Calculated properties

Compound & Case & Method & Remark & log10 k_fwd (s⁻¹) at 200 °C & log10 k_fwd (s⁻¹) at 300 °C & log10 k_fwd (s⁻¹) at 400 °C & log10 of the reactive sticking coefficient at 300 °C, neglecting site blocking by the layer \\
\hline
reaction Rh(acac)(CO)2* → Rh(acac)(CO)* + CO* on Rh(111) precovered with 3.8 CO per nm² & 1.57 nm² cell, acac: acetylacetonate & harmonic transition-state theory on r²SCAN+rVV10//rev-vdW-DF2 & the same calculation in rev-vdW-DF2 missed its lab check on clean surfaces' barriers; the slab's lower magnetic state isn't used; may be too fast, as any rise to the separated fragments isn't counted & 8.7 & 9.4 & 10.0 & 0.0 \\